## an O vacancy near the interface of monoclinic HfO2(001) on amorphous SiO2, 6.0 Å into the amorphous SiO2 from interface 1, total charge 0, reaction: Si-Si + NH3 → Si-NH2 + H-Si
r2SCAN+rVV10 + transition-state theory with a kT/h prefactor results
remark: one path at one site in one model; not checked against measurements
log10(k<sub>f</sub>/s⁻¹) with zero-point energy correction at 125 °C: -8.5
log10(k<sub>f</sub>/s⁻¹) with zero-point energy correction at 400 °C: 0.5
decadic logarithm of the ZPVE-corrected rate constant of the reverse reaction in s⁻¹ at 125 °C: -14.4
decadic logarithm of the ZPVE-corrected rate constant of the reverse reaction in s⁻¹ at 400 °C: -3.0

## Si dangling bond with two Si and one O back bonds near the Si(001)/Al<sub>2</sub>O<sub>3</sub> interface, 0.6 Å into the Si from interface 2, the lower (001) face of Si against Al2O3, total charge 0, reaction: Si-H + HF → Si-F + H2
HSE06 + transition-state theory with a kT/h prefactor results
remark: one path at one site in one model; r2SCAN's zero-point terms may not suit the hybrids; not checked against measurements
log10(k<sub>f</sub>/s⁻¹) with zero-point energy correction at 125 °C: 6.9
log10(k<sub>f</sub>/s⁻¹) with zero-point energy correction at 400 °C: 9.6
decadic logarithm of the ZPVE-corrected rate constant of the reverse reaction in s⁻¹ at 125 °C: -7.6
decadic logarithm of the ZPVE-corrected rate constant of the reverse reaction in s⁻¹ at 400 °C: 1.0

## host oxygen atom close to the SiO<sub>2</sub>/Si(110) interface, 0.6 Å into the amorphous SiO2 from interface 2, total charge +1, reaction: H in a bond of the channel → H on the interface's O
HSE06 + transition-state theory with a kT/h prefactor results
remark: one path at one site in one model; may include a change elsewhere in the stack; not checked against measurements
log10(k<sub>f</sub>/s⁻¹) with zero-point energy correction at 125 °C: -3.3
log10(k<sub>f</sub>/s⁻¹) with zero-point energy correction at 400 °C: 3.6
decadic logarithm of the ZPVE-corrected rate constant of the reverse reaction in s⁻¹ at 125 °C: -1.0
decadic logarithm of the ZPVE-corrected rate constant of the reverse reaction in s⁻¹ at 400 °C: 4.9

## a regular Si-O bond near the interface of Si4O5N2 on Si(001), 1.4 Å into the amorphous Si4O5N2 from interface 1, total charge 0, reaction: among the atoms of Si-O + H2, a step that breaks H-H and forms Si-H and O-H
r2SCAN+rVV10 + transition-state theory with a kT/h prefactor results
remark: one path at one site in one model; a more direct path may be much lower; not checked against measurements
log10(k<sub>f</sub>/s⁻¹) with zero-point energy correction at 125 °C: -23.5
log10(k<sub>f</sub>/s⁻¹) with zero-point energy correction at 400 °C: -8.4